At the r²SCAN+U level, V2SiB2O10 (space group C2) shows a modulus of rigidity of 26 GPa and a Young's modulus of elasticity of 57 GPa.
At the DFT-r2SCAN level, GaBeAsTe (space group R3m) shows a V/N of 23 Å^3/atom.
At the DFT-r2SCAN level, CdCs6GeSb4(1 0 -2) surface (space group P21/m) (remark: perhaps lowered by a distortion) shows a specific surface energy of 0.1 J/m2.
According to DFT-PBEsol, GaTi2N MAX phase has a heat of formation of -1.3 eV per atom.